Computed values

When CdCa2PSb in Cmc21 ([100] axis strained uniaxially by +1%) is calculated with r2SCAN (remark: doubtful), the CBM effective mass is 0.20 m_0.

When orthorhombic CHN in Imm2 is calculated with EV93, the CBM effective mass is 1.12 m_0.

We ran mTASK on AuScO2 in R-3m (on the lattice of AgScO2) and found that its CBM effective mass is 0.60 m_0.

When Cd3BeS2Se2 in R3m is calculated with PBEsol, the CBM effective mass is 0.11 m_0.